crystal  symmetry  case  theory  remark  result
4H-SiC  -  Na incorporated on the Si sublattice (NaSi), 4H structure, k site of the Si sublattice, charge state 0, 2S = 3, n_def = 1e20 cm⁻³  r²SCAN + T-matrix and Boltzmann transport  this method missed its lab check; leaves out scattering by the defect's spin or reorientation; the change in the bonds probably reaches beyond the atoms calculated  defect contribution to the mean phonon scattering rate at 2 THz 0.73 ns⁻¹; defect contribution to the mean phonon scattering rate at 3 THz 4.7 ns⁻¹; defect contribution to the mean phonon scattering rate at 4 THz 30 ns⁻¹; defect contribution to the mean phonon scattering rate at 6 THz 220 ns⁻¹; defect contribution to the mean phonon scattering rate at 8 THz 120 ns⁻¹; defect contribution to the mean phonon scattering rate at 12 THz 110 ns⁻¹
beta-Ga2O3  #12  B incorporated on the Ga sublattice (BGa), neutral, B off-center at the tetrahedral Ga site, defect concentration 1 × 10²⁰ cm⁻³  r²SCAN + T-matrix and Boltzmann transport  this method missed its lab check  defect contribution to the mean phonon scattering rate at 1.5 THz 1.6 ns⁻¹; defect contribution to the mean phonon scattering rate at 2 THz 5.0 ns⁻¹; defect contribution to the mean phonon scattering rate at 3 THz 21 ns⁻¹; defect contribution to the mean phonon scattering rate at 4 THz 53 ns⁻¹; defect contribution to the mean phonon scattering rate at 6 THz 87 ns⁻¹
AlN  -  interstitial H atom (H_i), 1×10²⁰ cm⁻³ of defects in the +1 charge state, neglecting phonon-carrier scattering  PBEsol (partly with r²SCAN force constants) + T-matrix and Boltzmann transport  the same calculation in r2SCAN missed its lab check on dopants that give free carriers; the defect's scattering is probably a little low; rough, as an atom is too loosely held to be harmonic  defect contribution to the mean phonon scattering rate at 2 THz 380 ns⁻¹; defect contribution to the mean phonon scattering rate at 3 THz 74 ns⁻¹; defect contribution to the mean phonon scattering rate at 4 THz 51 ns⁻¹; defect contribution to the mean phonon scattering rate at 6 THz 50 ns⁻¹; defect contribution to the mean phonon scattering rate at 8 THz 100 ns⁻¹; defect contribution to the mean phonon scattering rate at 12 THz 140 ns⁻¹